Computed values

Calculations on Lu7Ni2Te2 [Imm2] with r2SCAN yield an interband ε2 (0.5 eV) of 44, an interband ε2 (0.75 eV) of 29, an interband ε2 (1 eV) of 23, an interband ε2 (1.25 eV) of 20, an interband ε2 (1.5 eV) of 20 and an interband ε2 (2 eV) of 13.

With r2SCAN, we obtain for CeLu3Ru3 [R3m] an interband ε2 (0.5 eV) of 36, an interband ε2 (0.75 eV) of 33, an interband ε2 (1 eV) of 34, an interband ε2 (1.25 eV) of 29, an interband ε2 (1.5 eV) of 27 and an interband ε2 (2 eV) of 25.